Within r²SCAN, the 8 non-hydroxyl O atoms (those within 4 Å of the defect) at interstitial H (charge -1; as a hydroxyl; nearest metals In at 2.6 Å, Zn at 2.6 Å, In at 2.7 Å, Zn at 2.7 Å and In at 2.8 Å) in amorphous In-Ga-Zn oxide (In:Ga:Zn = 5:1:6) (remark: not checked against measurements; a learned potential made the glass; the structure isn't a minimum in HSE06; it may ionize in a larger cell; metals trap two of the electrons, and in HSE06 such forms are almost never as stable as charge +1; without the cell's charged background, about 0.2 eV higher per unit of positive charge) is found to have an average initial-state O 1s core-level binding energy shift relative to the same atoms in the defect-free structure of -0.02 eV.
H2O adsorbed on a full inhibitor layer of hexanethiol (bound by HexSH → C6H13S* + ½ H2; 6.1 per nm²) on W (110), bare (1.48 nm² cell) was studied in rev-vdW-DF2//r²SCAN+rVV10 (remark: r2SCAN+rVV10 missed its lab check on layers' densities and losses; includes a rearrangement of the surface; the reference surface relaxed to a lower form), where its adsorption energy for molecular (undissociated) adsorption, negative if favourable equals -0.07 eV.
Within HSE06, a vacancy of Hf in HfSiO4 (I41/amd) (charge -3, spin 1/2, about Cs symmetry, nucleus: Hf with 8 O at 1.96 to 2.36 Å, 2.35 Å from the atom with the most spin) (remark: this charge is never the stable one; the isotropic part lacks core polarization) is found to have a ¹⁷⁷Hf Fermi contact hyperfine interaction of -12.6 MHz and a ¹⁷⁷Hf dipolar HFC A_dip (A∥ = A_iso + 2A_dip) of -0.51 MHz.
Within PBEsol (partly with r²SCAN force constants) + T-matrix and Boltzmann transport, Ni on Mg's site in MgO (Fm-3m) (charge +2, no free-carrier scattering) (remark: the same calculation in r2SCAN missed its lab check on dopants that give free carriers; the defect's scattering is probably a little low) is found to have a lattice thermal conductivity κL (300 K, 1e17 defects/cm³) of 54.2 W/(m K), a phonon thermal conductivity at 300 K and a defect density of 1 × 10¹⁸ cm⁻³ of 54.1 W/(m K), a lattice thermal conductivity at 300 K for a defect concentration of 1 × 10¹⁹ cm⁻³ of 52.7 W/(m K), a lattice thermal conductivity at 300 K for a defect concentration of 1 × 10²⁰ cm⁻³ of 43.8 W/(m K) and a κ_lat(300 K) at a defect concentration of 1×10²¹ cm⁻³ of 24.5 W/(m K).